Computed values

| Compound | Symmetry | System | Functional | Remark | Result |
|---|---|---|---|---|---|
| monoclinic zirconia | P2_1/c | Sc incorporated on the Zr sublattice, charge +1, spin 1, about C1 symmetry, nucleus: O with 1 Sc at 2.19 Å and 2 Zr at 2.19 to 2.30 Å, 2.73 Å from the atom with the most spin | PBEsol on HSE06 geometries | a lower, rearranged state exists | isotropic hyperfine interaction with the oxygen-17 nucleus -14.8 MHz; ¹⁷O anisotropic hfi parameter (A∥ − a)/2 -33.0 MHz; ¹⁷O C_Q -6.98 MHz; ∫(ρ↑ − ρ↓) dV over the atom's Voronoi cell 0.618 electrons |
| Cd-doped 4H-SiC (P6₃mc, 1.3×10²¹ cm⁻³, 2.78% of C sites substituted) | - | neutral dopants periodically arranged on hexagonal sites (4 Si neighbors, symmetry 3m), undoped lattice constants from r2SCAN, SOC omitted | HSE06 on r²SCAN geometries | not checked against measurements; another form is close in energy, and other methods may prefer it | dopant-induced shift of the lowest split conduction-band-edge level in the minority spin channel -1.459 eV; spectral weight of the lowest component of the split conduction band minimum in the minority-spin channel 11 %; shift of the second-lowest minority-spin CBM-derived level upon doping 0.080 eV; 2nd-lowest E_c sublevel spectral weight (minority spin) 64 %; shift upon doping of the third-lowest split CB-edge level, spin-minority 0.235 eV; share of spectral weight in the third-lowest sublevel of the split CBM, minority spin 19 % |